DFT results

formula; case; theory; remark; result
aminated monoclinic HfO2(001), with 3.8 bridging NH2 and 3.8 bridging OH per nm²; "band of the twist of NH2 bonded to two Hf (mixed with the wag of NH2 bonded to two Hf; 3 modes per cell) at the reacting site before the step N-H* + HfCl4 → N-HfCl3* + HCl, 1.1 nm² cell"; r2SCAN+rVV10; not checked against measurements; IIR per cell (E ⊥ surface) 5.5 km/mol
α-cristobalite SiO2(101) surface with 4.9 single silanol groups per nm²; band of the Si-O stretch of OH bonded to In and Si (one mode per cell) at the reacting site after the step O-SiMe3* + InMe3 → O-InMe2* + SiMe4 (earlier: SiMe3(NMe2) binds at O-H and loses NMe2 as HNMe2), cell area 1.6 nm²; DFT (PBEsol); "not checked against measurements; another conformer than in r2SCAN+rVV10; the product may have lower forms; rough, from few k-points"; in-plane IR intensity per cell (x + y) 200 km/mol
p(2×2) asymmetric-dimer phase of bare Si(100); band of the antisymmetric deformation of CH3 bonded to N (4 modes per cell) at the reacting site after the step SiMe3(NMe2) → SiMe3* + NMe2*, cell area 1.2 nm²; r2SCAN+rVV10; "not checked against measurements; the product may have lower forms"; IIR per cell (E ⊥ surface) 5.7 km/mol
amorphous InGaZnO4 with 6.9 OH per nm²; "band of the Al-O stretch of O bonded to Al, Ga and In (mixed with the In-O stretch of O bonded to Al, Ga and In; one mode per cell) at the reacting site after the step O-AlMe(OiPr)* + H2O → O-Al(OH)(OiPr)* + CH4 (earlier: AlMe2(OiPr) monomer binds at O-H and loses Me as CH4), 1.2 nm² cell"; DFT (PBEsol); "not checked against measurements; one small patch, and a learned potential made the glass; the product may have lower forms; rough, from few k-points"; in-plane IR intensity per cell (x + y) 780 km/mol